DFT results

Formula, Symmetry, System, Functional, Cell volume per atom [Å³/atom]
Mo3W, Immm, -, SG4, 15.5
NaPtPS4, I4/mcm, at 0.5 GPa, PBEsol, 22.5